Computed values

compound, system, functional, remark, M_tot (spin) for charge state -2 [Bohr magnetons]
boron substituting for carbon with added hydrogen close to the interface of SiO₂ with the (0001) and (000-1) faces of 4H-SiC, "6.4 Å inside 4H-SiC from interface 1, SiO₂/4H-SiC on the (0001) Si face", HSE06 hybrid DFT, one site in one model; the passivant doesn't stay bonded at the defect, 0.00